Relaxed structures from a DFT study of these cases:
- an O vacancy with added Cl near the interface of amorphous Al2O3 on amorphous SiO2
- an O vacancy near the interface of amorphous Al2O3 on amorphous SiO2

They can include metastable forms and reference structures, such as a clean host or a free molecule. Learned potentials proposed many of the starting structures, and made any amorphous part.

A periodic cell (Al52ClO147Si35, charge -1), relaxed in r2SCAN:
235
Lattice="11 0 0 0 11 0 0 0 24.3453" pbc="T T T"
Al 5.376 0.975 0.143
Al 2.534 2.867 0.117
Al 2.401 8.419 0.066
O 2.852 6.329 0.209
O 1.065 1.922 0.32
Si 7.186 7.439 0.253
O 4.218 8.671 0.339
Si 8.935 5.165 0.444
O 4.124 2.161 0.506
Al 6.008 4.834 0.602
O 2.444 10.283 0.572
Al 0.928 0.181 0.728
Al 10.543 2.804 0.812
O 9.444 1.54 1.12
O 7.669 4.355 1.138
O 6.124 6.558 1.163
Al 9.884 7.742 1.321
O 8.139 8.322 1.269
Al 3.882 9.95 1.64
O 5.17 0.144 1.72
O 2.632 3.673 1.708
O 9.555 6.015 1.713
O 1.88 8.022 1.726
Al 2.399 6.339 1.942
O 5.454 4.132 2.093
Al 4.173 2.99 2.202
O 10.949 3.536 2.364
Al 8.51 1.299 2.523
O 0.67 10.866 2.475
O 10.525 8.562 2.668
O 7.523 10.859 2.774
O 1.217 5.52 2.933
Al 5.516 6.807 2.899
O 5.8 8.515 2.877
Al 7.433 9.117 2.868
Al 7.171 4.123 3.013
Al 1.272 9.175 2.977
O 7.085 2.282 3.083
Al 10.359 5.119 3.061
O 3.783 6.42 3.088
Al 5.934 0.847 3.241
Al 1.555 3.699 3.158
O 3.077 9.858 3.191
O 4.432 1.936 3.574
Al 0.315 0.906 3.845
O 8.819 4.265 3.753
O 9.641 1.49 3.88
O 6.492 5.657 3.891
O 1.602 2.07 3.968
O 2.973 4.004 4.241
O 8.346 8.412 4.152
O 10.162 6.322 4.323
Al 10.177 8.062 4.42
O 0.968 8.589 4.624
Al 3.215 5.679 4.662
Al 3.844 10.267 4.711
O 5.53 10.849 4.683
Al 3.223 2.331 4.952
Al 9.434 2.679 5.2
O 10.822 3.784 5.34
O 0.219 10.986 5.365
O 3.011 0.583 5.55
Al 9.283 5.287 5.46
O 4.558 5.557 5.732
O 3.526 8.837 5.674
Al 6.331 5.958 5.763
O 2.117 6.446 5.766
Al 7.854 8.346 5.944
O 7.97 10.238 5.972
O 8.426 3.807 6.134
O 8.085 6.462 6.053
O 6.062 7.738 6.061
Al 6.473 0.122 6.215
Al 1.828 8.22 6.154
O 9.79 8.484 6.2
Al 9.65 10.679 6.3
Al 1.571 0.262 6.492
O 9.578 1.509 6.548
O 6.549 1.755 6.645
O 3.615 2.95 6.66
O 10.411 5.755 6.923
Al 4.74 8.558 6.879
Al 0.104 4.177 7.04
O 6.22 4.666 7.117
Al 7.203 3.218 7.197
Al 4.465 4.506 7.235
O 1.631 9.74 7.304
O 5.705 9.989 7.27
O 1.239 1.615 7.572
O 1.731 4.388 7.556
Al 2.116 6.214 7.619
Al 9.536 7.107 7.597
O 8.03 8.207 8.013
Al 2.51 2.876 8.149
O 9.918 10.718 8.063
Al 10.476 1.49 8.191
O 10.222 3.301 8.35
O 3.744 5.822 8.309
O 4.045 8.805 8.528
O 8.609 5.827 8.781
Al 2.378 9.28 8.842
O 7.487 3.302 8.997
O 4.398 3.604 9.015
O 10.203 8.074 8.978
Al 8.983 9.537 8.969
Al 5.744 9.572 9.015
Al 9.039 4.207 9.322
Al 7.579 7.086 9.389
O 7.399 10.205 9.497
O 5.132 0.102 9.721
O 6.061 7.9 9.764
O 2.449 10.838 9.843
O 1.965 2.768 9.865
Al 5.97 3.6 9.883
O 10.861 1.112 10.049
Al 3.932 5.248 10.036
Cl 1.15 5.658 9.962
O 1.695 8.419 10.373
O 5.721 5.256 10.505
Al 10.917 8.346 10.519
Al 6.709 0.518 10.579
O 9.842 9.835 10.643
Al 1.627 1.228 10.656
O 8.338 1.1 10.933
O 9.664 4.189 10.935
O 3.883 6.805 11.009
Al 3.976 10.749 10.994
Si 9.758 0.41 11.074
O 5.97 2.32 11.127
O 7.838 6.928 11.158
Al 1.458 3.881 11.303
Al 5.772 6.974 11.294
Si 2.829 7.941 11.542
O 3.268 4.196 11.605
O 3.696 9.237 11.78
O 10.397 7.465 11.851
O 3.076 0.942 11.962
O 5.813 10.815 11.985
O 0.926 2.314 12.108
O 7.513 3.929 12.342
Si 9.085 4.268 12.43
Si 8.949 7.104 12.373
O 10.271 0.535 12.608
Si 6.393 2.861 12.645
O 0.914 4.863 12.674
O 2.028 7.366 12.804
O 5.875 7.624 12.914
Si 10.778 1.951 13.242
Si 3.632 4.007 13.22
O 9.094 5.699 13.164
O 5.214 3.735 13.323
O 9.705 3.118 13.354
O 8.392 8.252 13.359
Si 5.995 0.181 13.541
Si 3.151 1.091 13.595
O 6.826 1.596 13.566
Si 1.637 5.972 13.56
O 2.958 2.673 13.887
Si 6.881 8.338 13.947
O 3.084 5.298 14.024
O 4.55 0.544 14.159
O 2.044 0.155 14.311
O 6.634 9.926 14.294
O 0.12 1.701 14.797
O 0.71 6.373 14.811
O 6.891 7.619 15.388
Si 1.037 0.585 15.508
O 0.191 10.367 16.11
Si 0.022 6.467 16.245
O 9.812 5.411 16.487
O 10.415 7.949 16.497
O 1.893 1.249 16.692
Si 6.826 7.745 16.981
Si 10.697 9.34 17.259
O 1.144 6.162 17.357
O 5.407 7.089 17.384
O 7.032 9.329 17.421
O 8.142 1.118 17.619
O 1.577 3.6 17.733
O 7.848 6.696 17.665
Si 8.879 5.471 17.818
O 3.116 8.031 17.878
O 8.229 3.96 17.971
O 9.42 9.909 18.047
Si 1.839 2.056 18.072
Si 7.939 10.525 18.122
Si 1.827 5.082 18.322
O 3.41 5.451 18.345
Si 4.171 6.894 18.355
O 0.77 9.11 18.432
Si 8.033 2.465 18.596
O 3.254 1.916 18.852
Si 2.271 8.912 18.921
O 2.984 10.341 19.011
O 0.724 1.373 19.063
O 9.78 5.966 19.081
O 6.543 2.27 19.235
O 7.288 10.748 19.604
O 1.124 5.119 19.788
Si 3.376 0.644 19.855
O 9.082 2.349 19.851
O 4.643 7.158 19.891
Si 6.377 0.967 20.205
O 4.864 0.477 20.35
Si 10.689 5.616 20.381
O 2.318 8.151 20.354
Si 0.756 1.174 20.694
O 2.307 0.844 21.076
Si 3.617 7.516 21.101
Si 9.698 2.983 21.226
O 9.731 4.57 21.158
O 10.741 0.069 21.262
O 0.258 2.55 21.366
O 0.032 6.689 21.507
O 6.761 1.41 21.676
O 3.31 6.198 21.956
O 4.335 8.619 22.034
O 9.944 8.842 22.162
O 8.886 2.515 22.534
Si 10.038 10.389 22.575
Si 0.063 7.787 22.683
Si 7.796 1.374 22.903
O 1.566 8.33 22.921
O 8.544 10.944 22.85
O 2.521 4.032 23.226
Si 3.418 5.355 23.328
Si 5.084 9.139 23.342
O 5.168 10.713 23.345
O 6.507 8.367 23.503
O 4.964 4.938 23.616
O 8.083 6.263 23.892
O 10.874 10.489 23.93
O 6.921 1.692 24.216
O 10.032 4.196 24.214
O 10.59 7.345 24.163

A periodic cell (Al52ClO147Si35, net moment 1 μB), relaxed in r2SCAN:
235
Lattice="11 0 0 0 11 0 0 0 24.3453" pbc="T T T"
Al 5.377 0.983 0.129
Al 2.516 2.874 0.145
Al 2.394 8.391 0.065
O 2.865 6.324 0.239
O 1.053 1.923 0.333
Si 7.155 7.425 0.261
O 4.205 8.678 0.345
O 4.112 2.16 0.504
Si 8.921 5.159 0.457
Al 6.001 4.824 0.612
O 2.411 10.273 0.57
Al 0.899 0.181 0.713
Al 10.533 2.801 0.82
O 9.441 1.532 1.127
O 7.66 4.349 1.17
O 6.097 6.548 1.187
Al 9.862 7.736 1.304
O 8.113 8.309 1.274
Al 3.857 9.976 1.612
O 5.152 0.164 1.724
O 9.541 6.01 1.729
O 1.866 8.002 1.727
O 2.63 3.647 1.766
Al 2.395 6.327 1.969
O 5.441 4.12 2.107
Al 4.181 2.952 2.188
O 10.941 3.529 2.382
Al 8.502 1.28 2.518
O 0.651 10.865 2.468
O 10.503 8.567 2.649
O 7.507 10.847 2.774
Al 5.494 6.798 2.922
O 5.785 8.503 2.914
Al 7.415 9.105 2.86
Al 1.255 9.182 2.928
Al 7.151 4.111 3.02
O 1.215 5.514 2.973
O 7.082 2.271 3.095
Al 10.358 5.112 3.063
Al 5.931 0.844 3.243
Al 1.537 3.684 3.209
O 3.757 6.415 3.154
O 3.065 9.867 3.174
O 4.418 1.944 3.603
Al 0.307 0.887 3.848
O 8.797 4.247 3.79
O 9.631 1.463 3.883
O 6.467 5.641 3.922
O 1.599 2.037 3.994
O 8.335 8.406 4.147
O 10.152 6.324 4.318
O 2.892 4.01 4.364
Al 10.156 8.064 4.392
O 0.972 8.567 4.573
Al 3.186 5.681 4.727
Al 3.85 10.273 4.678
O 5.528 10.856 4.691
Al 3.205 2.313 4.982
Al 9.419 2.694 5.161
O 10.827 3.789 5.287
Al 9.273 5.298 5.447
O 0.219 10.933 5.364
O 3.001 0.541 5.577
O 3.541 8.828 5.643
O 4.528 5.569 5.804
Al 6.318 5.954 5.776
O 2.114 6.497 5.903
Al 7.862 8.347 5.933
Al 1.859 8.255 6.044
O 7.965 10.235 5.973
O 8.091 6.463 6.074
O 6.072 7.739 6.058
Al 6.476 0.133 6.216
O 8.498 3.823 6.2
O 9.796 8.473 6.181
Al 9.636 10.696 6.283
Al 1.558 0.175 6.498
O 9.605 1.519 6.524
O 6.592 1.765 6.637
O 3.633 2.899 6.712
O 10.457 5.765 6.924
Al 4.762 8.575 6.856
Al 0.034 4.131 7.001
O 6.238 4.656 7.108
Al 7.239 3.222 7.214
Al 4.489 4.46 7.287
O 1.643 9.612 7.32
O 5.704 10.002 7.278
O 1.677 4.285 7.493
O 1.238 1.519 7.584
Al 9.522 7.097 7.582
Al 2.04 6.035 7.669
O 8.038 8.205 8.02
O 9.921 10.715 8.045
Al 2.457 2.8 8.114
Al 10.474 1.469 8.193
O 10.237 3.275 8.36
O 3.659 5.759 8.351
O 4.014 8.774 8.479
O 8.63 5.828 8.784
O 10.247 8.081 8.929
Al 2.446 9.419 8.909
O 7.537 3.306 9.007
O 4.509 3.622 9.042
Al 9.001 9.529 8.963
Al 5.768 9.566 9.017
Al 9.078 4.212 9.332
Al 7.576 7.078 9.386
O 7.42 10.195 9.506
O 5.159 0.092 9.721
O 6.049 7.894 9.74
O 1.968 2.801 9.842
O 2.5 10.929 9.84
Al 6.052 3.617 9.918
Cl 1.034 5.702 9.855
O 10.89 1.106 10.046
Al 3.994 5.21 10.065
O 1.726 8.439 10.31
O 5.774 5.28 10.526
Al 10.94 8.337 10.485
Al 6.737 0.519 10.585
O 9.874 9.831 10.623
Al 1.645 1.277 10.686
O 8.368 1.087 10.937
O 9.704 4.188 10.941
O 3.893 6.794 10.995
Al 4.047 10.803 11.045
Si 9.79 0.402 11.075
O 6.005 2.317 11.133
O 7.847 6.97 11.149
Al 1.433 3.923 11.268
Al 5.791 6.999 11.3
Si 2.853 7.95 11.504
O 3.254 4.217 11.572
O 3.727 9.245 11.706
O 10.409 7.477 11.825
O 3.082 0.964 11.984
O 5.803 10.858 12.001
O 0.933 2.358 12.099
O 7.535 3.937 12.32
Si 9.106 4.282 12.432
Si 8.963 7.13 12.367
O 10.315 0.543 12.601
O 0.907 4.94 12.6
Si 6.41 2.878 12.651
O 2.026 7.416 12.762
O 5.884 7.666 12.907
O 9.099 5.72 13.148
Si 10.796 1.967 13.246
Si 3.63 4.036 13.198
O 5.214 3.765 13.28
O 9.722 3.133 13.358
O 8.405 8.273 13.356
Si 1.63 6.021 13.526
Si 6.006 0.213 13.567
Si 3.156 1.122 13.623
O 6.84 1.625 13.584
O 2.961 2.71 13.882
O 3.076 5.337 13.974
Si 6.895 8.361 13.953
O 4.561 0.581 14.179
O 2.054 0.174 14.318
O 6.655 9.953 14.291
O 0.137 1.715 14.796
O 0.702 6.399 14.776
O 6.888 7.635 15.384
Si 1.039 0.591 15.521
O 0.187 10.373 16.105
Si 0.024 6.473 16.226
O 9.815 5.414 16.458
O 10.42 7.954 16.484
O 1.899 1.25 16.699
Si 6.829 7.749 16.983
O 1.158 6.151 17.318
Si 10.697 9.34 17.257
O 5.412 7.093 17.389
O 7.034 9.332 17.422
O 8.143 1.117 17.613
O 7.855 6.693 17.644
O 1.573 3.596 17.731
Si 8.884 5.466 17.795
O 3.117 8.026 17.884
O 8.236 3.956 17.95
O 9.421 9.908 18.046
Si 1.838 2.056 18.082
Si 7.942 10.527 18.124
Si 1.832 5.082 18.304
O 3.417 5.445 18.327
Si 4.173 6.889 18.356
O 0.771 9.105 18.425
Si 8.032 2.466 18.587
O 3.252 1.917 18.863
Si 2.27 8.909 18.923
O 2.98 10.339 19.014
O 0.721 1.368 19.066
O 9.787 5.957 19.056
O 6.542 2.273 19.225
O 7.292 10.755 19.607
O 9.079 2.35 19.845
O 1.134 5.136 19.772
Si 3.374 0.64 19.86
O 4.635 7.141 19.899
Si 6.373 0.973 20.199
O 4.864 0.472 20.349
Si 10.691 5.618 20.361
O 2.31 8.148 20.358
Si 0.752 1.166 20.696
O 2.303 0.835 21.081
O 9.74 4.572 21.146
Si 3.607 7.508 21.102
Si 9.698 2.985 21.217
O 10.737 0.058 21.263
O 0.254 2.541 21.37
O 0.021 6.695 21.487
O 6.743 1.425 21.674
O 3.302 6.2 21.978
O 4.314 8.618 22.039
O 9.918 8.835 22.167
O 8.88 2.526 22.529
Si 10.017 10.385 22.567
Si 0.038 7.776 22.674
O 8.527 10.953 22.84
Si 7.788 1.386 22.89
O 1.539 8.313 22.936
O 2.497 4.044 23.264
Si 3.414 5.353 23.343
Si 5.069 9.135 23.34
O 5.159 10.709 23.354
O 6.485 8.352 23.508
O 4.957 4.922 23.629
O 8.045 6.239 23.91
O 10.841 10.481 23.933
O 10.552 7.314 24.15
O 6.919 1.703 24.214
O 10.02 4.192 24.231

A periodic cell (Al52ClO147Si35, charge +1), relaxed in r2SCAN:
235
Lattice="11 0 0 0 11 0 0 0 24.3453" pbc="T T T"
Al 5.405 1.092 0.072
Al 2.439 2.849 0.124
O 0.879 2.041 0.211
O 3.919 8.959 0.222
Si 6.992 7.522 0.292
O 3.122 6.071 0.438
O 4.096 2.219 0.47
Si 8.732 5.253 0.491
O 2.146 10.631 0.598
Al 5.843 4.923 0.682
Al 0.438 0.405 0.823
Al 10.459 2.948 0.807
O 9.662 1.442 1.216
O 5.938 6.655 1.232
Al 9.779 7.86 1.177
O 7.509 4.472 1.281
O 8.024 8.386 1.256
Al 3.662 10.256 1.507
O 1.814 8.151 1.565
O 5.109 0.238 1.663
O 9.438 6.13 1.698
O 2.451 3.414 1.84
Al 2.484 6.543 1.944
Al 4.075 2.916 2.179
O 5.258 4.176 2.16
O 10.802 3.717 2.391
Al 8.481 1.286 2.491
O 10.471 8.549 2.589
O 0.508 10.917 2.563
O 7.498 10.862 2.748
Al 10.574 5.421 2.839
O 6.988 2.258 2.878
O 1.309 5.631 2.879
Al 7.412 9.132 2.889
Al 1.193 9.254 2.853
Al 5.428 6.918 2.991
O 5.783 8.591 3.008
Al 6.924 4.097 3.057
O 3.005 9.98 3.108
Al 5.905 0.852 3.177
Al 1.438 3.723 3.286
O 3.694 6.606 3.29
O 4.339 1.947 3.621
O 9.537 1.473 3.928
O 6.374 5.715 3.924
Al 0.224 0.912 3.958
O 1.471 2.102 4.124
O 8.34 4.025 4.134
O 10.076 6.312 4.226
O 8.355 8.442 4.164
O 2.806 4.087 4.424
Al 10.141 8.072 4.364
O 0.987 8.535 4.468
Al 3.86 10.349 4.594
O 5.543 10.93 4.676
Al 3.167 5.749 4.81
Al 3.134 2.346 5.011
O 10.677 3.954 5.144
Al 9.291 2.749 5.156
Al 9.135 5.235 5.229
O 0.194 10.864 5.403
O 3.601 8.873 5.542
O 2.955 0.528 5.565
Al 6.302 5.982 5.771
O 4.504 5.63 5.885
Al 1.934 8.313 5.894
O 8.122 6.416 6.046
Al 7.943 8.328 5.973
O 8.028 10.245 5.981
O 2.117 6.594 6.076
O 6.133 7.769 6.082
Al 6.549 0.19 6.165
O 9.857 8.329 6.167
Al 9.623 10.866 6.307
O 6.921 1.842 6.449
Al 1.557 0.072 6.52
O 9.762 1.645 6.528
O 8.826 3.966 6.574
O 3.648 2.868 6.738
Al 4.815 8.66 6.785
Al 10.714 4.048 6.966
O 6.263 4.606 6.999
O 10.852 5.85 7.197
Al 7.355 3.287 7.273
O 1.457 3.98 7.275
Al 4.495 4.428 7.313
O 1.686 9.458 7.298
O 5.737 10.095 7.251
Al 1.697 5.681 7.597
Al 9.646 7.086 7.597
O 1.276 1.331 7.675
O 8.114 8.197 8.004
O 9.905 10.763 8.049
Al 2.373 2.713 8.057
Al 10.548 1.457 8.303
O 3.364 5.535 8.337
O 4.056 8.763 8.399
O 10.287 3.216 8.533
O 8.717 5.833 8.779
O 10.326 8.126 8.923
Al 2.525 9.431 8.917
O 4.675 3.655 9.033
Al 9.05 9.53 8.972
Al 5.825 9.569 8.99
O 7.585 3.339 9.054
Al 9.133 4.222 9.411
Al 7.638 7.078 9.375
O 7.464 10.183 9.502
O 5.214 0.079 9.723
O 6.09 7.881 9.695
O 2.018 2.789 9.817
Cl 0.984 5.674 9.839
O 2.568 10.927 9.831
Al 6.133 3.633 9.998
Al 4.004 5.148 10.039
O 10.965 1.046 10.103
O 1.769 8.412 10.255
Al 10.98 8.341 10.504
Al 6.785 0.502 10.605
O 5.805 5.292 10.555
O 9.9 9.818 10.648
Al 1.713 1.267 10.704
O 8.419 1.076 10.934
O 3.908 6.766 10.913
O 9.727 4.212 11.017
Si 9.833 0.383 11.123
O 7.895 6.981 11.134
Al 4.114 10.794 11.059
O 6.06 2.298 11.167
Al 1.46 3.909 11.266
Al 5.812 6.999 11.272
Si 2.896 7.921 11.455
O 3.287 4.186 11.557
O 3.787 9.207 11.632
O 10.441 7.476 11.838
O 3.115 0.938 11.989
O 5.836 10.845 12.016
O 0.965 2.354 12.101
O 7.568 3.919 12.376
Si 8.988 7.14 12.379
Si 9.133 4.293 12.504
O 10.334 0.549 12.648
O 0.95 4.947 12.579
Si 6.45 2.848 12.696
O 2.073 7.41 12.721
O 5.897 7.653 12.881
Si 3.66 4.015 13.192
O 9.108 5.743 13.187
Si 10.84 1.974 13.278
O 5.238 3.728 13.295
O 9.778 3.151 13.414
O 8.406 8.276 13.36
Si 1.681 6.022 13.506
Si 6.031 0.191 13.592
Si 3.177 1.108 13.633
O 6.884 1.59 13.616
O 2.974 2.698 13.875
O 3.125 5.334 13.946
Si 6.892 8.332 13.957
O 4.585 0.578 14.184
O 2.077 0.146 14.309
O 6.649 9.919 14.312
O 0.202 1.716 14.819
O 0.764 6.405 14.755
O 6.853 7.59 15.378
Si 1.063 0.544 15.524
O 0.175 10.33 16.061
Si 0.09 6.415 16.211
O 9.879 5.351 16.402
O 10.486 7.889 16.5
O 1.93 1.15 16.724
Si 6.862 7.684 16.985
Si 10.742 9.295 17.239
O 1.223 6.039 17.285
O 7.084 9.264 17.43
O 5.477 7.013 17.461
O 8.206 1.04 17.588
O 7.922 6.623 17.579
Si 8.94 5.39 17.732
O 1.581 3.487 17.787
O 8.302 3.877 17.885
O 3.158 7.919 17.886
Si 1.865 1.944 18.116
O 9.472 9.834 18.059
Si 7.995 10.461 18.123
Si 1.882 4.989 18.303
O 3.469 5.339 18.326
Si 4.212 6.791 18.39
O 0.854 9.112 18.377
Si 8.095 2.401 18.543
O 3.283 1.823 18.888
Si 2.326 8.837 18.906
O 9.833 5.863 19.006
O 3.106 10.229 19.038
O 0.771 1.203 19.097
O 6.598 2.226 19.171
O 7.354 10.72 19.609
O 9.134 2.294 19.816
O 1.19 5.103 19.771
Si 3.443 0.547 19.878
O 4.622 7.045 19.949
Si 6.433 0.952 20.172
Si 10.727 5.554 20.318
O 2.29 8.068 20.337
O 4.938 0.442 20.369
Si 0.825 1.071 20.734
O 2.37 0.714 21.108
O 9.803 4.506 21.133
Si 3.594 7.497 21.12
Si 9.784 2.919 21.175
O 0.347 2.498 21.306
O 10.814 0.026 21.429
O 0.006 6.671 21.423
O 6.813 1.47 21.633
O 4.265 8.729 21.94
O 3.301 6.281 22.119
O 9.828 8.788 22.131
O 9.026 2.42 22.518
Si 10.971 7.736 22.604
Si 9.971 10.306 22.617
Si 7.835 1.379 22.852
O 1.439 8.376 22.861
O 8.496 10.907 22.864
O 2.517 4.031 23.256
Si 4.923 9.283 23.274
O 5.093 10.854 23.278
Si 3.485 5.306 23.389
O 5.048 4.849 23.542
O 6.296 8.465 23.582
O 7.873 6.33 23.943
O 10.495 7.271 24.086
O 10.701 10.274 24.077
O 7.008 1.709 24.206
O 9.774 4.245 24.241
Al 2.088 8.934 24.313

A periodic cell (Al52ClO147Si35, charge -1), relaxed in r2SCAN:
235
Lattice="11 0 0 0 11 0 0 0 24.3453" pbc="T T T"
Al 5.386 0.96 0.136
Al 2.539 2.848 0.105
Al 2.419 8.387 0.054
O 2.864 6.31 0.192
O 1.07 1.906 0.32
Si 7.206 7.419 0.26
O 4.234 8.657 0.346
O 4.114 2.123 0.502
Si 8.957 5.145 0.46
Al 6.026 4.804 0.587
O 2.445 10.262 0.571
Al 0.933 0.168 0.728
Al 10.554 2.789 0.823
O 9.456 1.524 1.124
O 7.687 4.337 1.145
O 6.131 6.533 1.147
Al 9.904 7.705 1.312
O 8.16 8.289 1.286
Al 3.887 9.949 1.623
O 5.193 0.119 1.712
O 2.637 3.659 1.696
O 9.577 5.985 1.74
O 1.895 7.992 1.712
Al 2.405 6.306 1.926
O 5.462 4.09 2.064
Al 4.176 2.961 2.191
O 10.956 3.515 2.38
Al 8.524 1.275 2.525
O 0.685 10.852 2.479
O 10.556 8.534 2.648
O 7.548 10.829 2.778
O 1.235 5.5 2.949
Al 5.54 6.774 2.881
O 5.854 8.469 2.915
Al 7.474 9.088 2.899
Al 1.301 9.164 2.943
Al 7.176 4.093 3.011
O 7.095 2.253 3.07
Al 10.357 5.08 3.11
O 3.803 6.399 3.057
Al 5.954 0.82 3.237
Al 1.568 3.679 3.154
O 3.105 9.829 3.184
O 4.443 1.901 3.559
O 8.819 4.212 3.781
Al 0.32 0.89 3.852
O 9.646 1.466 3.889
O 6.479 5.61 3.866
O 1.608 2.054 3.973
O 3.002 3.975 4.217
O 8.421 8.423 4.188
O 10.197 6.295 4.373
Al 10.213 8.04 4.386
Al 3.269 5.646 4.616
O 1 8.574 4.591
Al 3.883 10.242 4.704
O 5.566 10.809 4.671
Al 3.241 2.305 4.938
Al 9.425 2.687 5.184
O 10.83 3.773 5.354
O 0.23 10.965 5.372
O 3.032 0.56 5.52
Al 9.287 5.308 5.551
O 4.585 5.494 5.709
O 2.222 6.452 5.743
O 3.58 8.795 5.662
Al 6.334 5.919 5.768
O 8.032 6.424 5.957
Al 7.928 8.241 5.995
O 8.006 10.156 6.039
Al 1.899 8.25 6.073
Al 6.509 0.072 6.21
O 8.485 3.8 6.204
O 6.088 7.705 6.15
O 9.902 8.446 6.222
Al 9.659 10.711 6.33
Al 1.591 0.286 6.475
O 6.616 1.727 6.54
O 9.603 1.506 6.558
O 3.604 2.916 6.649
Al 4.764 8.54 6.917
O 10.398 5.713 7.006
Al 0.006 4.075 7.089
O 6.222 4.589 7.112
Al 7.233 3.165 7.209
Al 4.484 4.443 7.215
O 1.747 9.781 7.273
O 5.66 10.009 7.275
O 1.665 4.27 7.531
Al 2.12 5.966 7.481
Al 10.489 7.367 7.548
O 1.245 1.582 7.608
O 1.279 7.499 7.653
O 9.938 10.679 8.091
Al 10.482 1.444 8.248
Al 2.532 2.83 8.194
O 3.699 5.804 8.236
O 10.176 3.23 8.419
O 3.966 8.767 8.509
O 8.424 5.661 8.883
Al 2.382 9.426 8.887
O 7.431 3.154 9.014
O 4.32 3.587 8.987
Al 8.893 9.519 8.995
Al 5.75 9.6 9.02
O 10.197 8.112 9.082
Al 7.766 7.194 9.255
Al 8.968 4.134 9.394
O 7.364 10.36 9.426
O 6.112 7.919 9.65
O 5.078 0.117 9.704
Al 5.921 3.62 9.843
O 1.903 2.786 9.894
Cl 1.216 5.684 9.937
O 2.436 10.925 9.872
Al 3.865 5.288 10.036
O 10.833 1.094 10.11
O 1.682 8.488 10.363
Al 6.664 0.614 10.547
O 5.641 5.245 10.481
Al 10.907 8.443 10.618
Al 1.592 1.267 10.726
O 9.758 9.857 10.706
O 3.887 6.872 10.937
O 8.293 1.135 11.014
O 9.754 4.116 10.965
Al 3.987 10.81 11.039
Si 9.703 0.429 11.137
O 5.896 2.354 11.111
O 7.832 6.973 11.13
Al 5.859 6.983 11.183
Al 1.379 3.91 11.315
Si 2.842 7.982 11.514
O 3.211 4.23 11.606
O 3.671 9.293 11.788
O 10.396 7.474 11.886
O 3.052 0.989 11.994
O 5.761 10.891 11.963
O 0.894 2.341 12.167
O 7.524 3.922 12.243
Si 9.093 4.262 12.428
Si 8.922 7.114 12.357
Si 6.367 2.91 12.61
O 10.24 0.553 12.665
O 0.868 4.914 12.673
O 2.028 7.396 12.763
O 5.868 7.669 12.817
O 9.059 5.701 13.139
Si 3.619 4.056 13.208
Si 10.743 1.971 13.298
O 5.211 3.817 13.287
O 9.666 3.136 13.416
O 8.38 8.249 13.37
Si 5.974 0.229 13.525
Si 1.619 6.02 13.539
Si 3.141 1.137 13.625
O 6.784 1.655 13.552
O 2.975 2.722 13.912
Si 6.846 8.363 13.886
O 3.058 5.341 14.013
O 4.536 0.566 14.178
O 6.633 9.961 14.232
O 2.029 0.199 14.328
O 0.701 6.443 14.79
O 0.093 1.718 14.852
O 6.789 7.651 15.334
Si 1.028 0.6 15.537
O 0.204 10.364 16.132
Si 0.016 6.489 16.226
O 9.826 5.407 16.463
O 10.388 7.957 16.507
O 1.892 1.255 16.718
Si 6.804 7.76 16.928
O 1.149 6.182 17.329
Si 10.688 9.339 17.273
O 5.401 7.105 17.384
O 7.038 9.34 17.378
O 8.133 1.128 17.603
O 7.84 6.7 17.575
O 1.581 3.618 17.723
Si 8.869 5.481 17.776
O 8.221 3.97 17.95
O 3.12 8.066 17.893
Si 1.838 2.08 18.086
O 9.415 9.926 18.054
Si 7.931 10.533 18.098
Si 1.819 5.105 18.303
O 3.4 5.477 18.346
Si 4.168 6.916 18.355
O 0.749 9.085 18.453
Si 8.023 2.475 18.579
O 3.254 1.941 18.866
Si 2.255 8.922 18.941
O 2.924 10.37 19.044
O 0.723 1.41 19.087
O 9.749 5.993 19.05
O 6.535 2.275 19.224
O 7.269 10.746 19.577
O 9.072 2.36 19.836
O 1.097 5.139 19.76
Si 3.362 0.669 19.87
O 4.652 7.165 19.891
Si 6.366 0.965 20.186
O 4.855 0.471 20.337
Si 10.662 5.641 20.347
O 2.324 8.15 20.367
Si 0.755 1.204 20.716
O 2.311 0.899 21.103
O 9.708 4.595 21.128
Si 3.625 7.505 21.101
Si 9.673 3.009 21.212
O 10.769 0.07 21.279
O 0.226 2.567 21.388
O 0.014 6.709 21.476
O 6.748 1.392 21.662
O 3.315 6.177 21.942
O 4.343 8.591 22.054
O 9.935 8.846 22.179
O 8.84 2.562 22.515
Si 10.045 10.395 22.583
Si 0.056 7.78 22.675
O 8.56 10.977 22.845
Si 7.786 1.391 22.885
O 1.56 8.317 22.922
O 2.534 4.01 23.213
Si 3.432 5.332 23.311
Si 5.104 9.119 23.349
O 5.181 10.693 23.343
O 6.532 8.357 23.513
O 4.979 4.916 23.601
O 8.106 6.243 23.904
O 10.87 10.472 23.946
O 10.591 7.305 24.15
O 6.915 1.703 24.202
O 10.054 4.18 24.222
